1. (101) surface of α-cristobalite SiO2 with 4.9 Q³ silanols/nm², band of the antisymmetric Si-O stretch of O bonded to two Si (one mode per cell) at the reacting site before the step O-SiMe3* + AlCl3 → O-AlCl2* + SiMe3Cl (earlier: SiMe3(NMe2) binds at O-H and loses NMe2 as HNMe2), A_cell = 1.6 nm²: r2SCAN+rVV10 (remark: such values missed their lab check in r2SCAN+rVV10) harmonic wavenumber 1086 cm-1, harmonic wavenumber with D in place of H 1086 cm-1
2. wurtzite GaN (P63mc), As on N's site next to P on N's site, charge +1, C1 symmetry, local vibrational mode: the 2nd highest of 3, in a phonon gap: PBEsol at r2SCAN's lattice (remark: its lab check passed, but had no case like this) harmonic wavenumber 456 cm-1
3. Si(110) slab with H atoms on the remaining surface sites, band of the bend of SiH bonded to three Si (4 modes per cell) beside the reacting site before the step Ga(CH3)3(g) → Ga(CH3)2* + CH3* (at two bonded surface atoms (bare Si and bare Si)), A_cell = 1.3 nm²: DFT (PBEsol) harmonic wavenumber (intensity-weighted mean) 591 cm-1
4. bare Al(111), band of the symmetric Ru-Al stretch of Al bonded to eight Al and Ru (mixed with the motion of the slab's own bonds; one mode per cell) at the reacting site after the step RuCp2 → Ru(C5H5)* + C5H5*, 1.1 nm² cell: DFT (PBEsol) (remark: such values missed their lab check in r2SCAN+rVV10; the product may have lower forms; less sure, as it couples to atoms that were held) harmonic wavenumber 400 cm-1
5. 4H-SiC (P63mc), C(i)-C(i), 4H polytype, charge +1, Cs symmetry, local vibrational mode: the 3rd highest of 4, shared by the defect's C and C: DFT (r2SCAN) harmonic wavenumber 1226 cm-1, harmonic wavenumber (¹³C in place of ¹²C at both of the defect's C) 1193 cm-1
6. a-InGaZnO4 with 6.9 surface OH sites per nm², band of the bend of OH bonded to Al and Zn (the lower in wavenumber of 2 such; one mode per cell) at the reacting site after the step O-AlCl2* + H2O → O-AlCl(OH)* + HCl (earlier: AlCl3 monomer binds at O-H and loses Cl as HCl), A_cell = 1.2 nm²: r2SCAN+rVV10 (remark: such values missed their lab check in r2SCAN+rVV10; one small patch, and a learned potential made the glass; noisy force constants; the product may have lower forms) harmonic wavenumber 488 cm-1
7. InP, C(P)-Se(P), charge 0, Cs symmetry, local vibrational mode: the 3rd highest of 3, mainly a stretch of In-C: HSE06 at r2SCAN's lattice harmonic wavenumber (64-site cell, one k-point) 519 cm-1
8. 2H-WSe2, O(Se)-Ta(W), 2H polytype, at the measured lattice, charge -1, Cs symmetry, local vibrational mode: the 3rd highest of 4: RPBE harmonic wavenumber 465 cm-1